hexagonal LaBr3, O-on-Br substitution (O_Br), 8.33% O | HSE06 | net μ_spin per cell: 1 μ_B | largest atomic spin magnetic moment: 0.486 μ_B